Computed values

r2SCAN on HSE06 geometries predicts that As on Ga's site next to B on Ga's site in zinc-blende GaAs (F-43m) (charge +1, spin 1/2, about Cs symmetry, nucleus: As with 1 B at 2.13 Å, 2 Ga at 2.51 Å and 1 As at 2.65 Å, with the most spin) (remark: the isotropic part lacks core polarization; in a test radical the isotropic part was over 25% off the all-electron value) has an isotropic ⁷⁵As hyperfine coupling a of 292 MHz and an axial ⁷⁵As hyperfine coupling b (A∥ = a + 2b) of 94.2 MHz.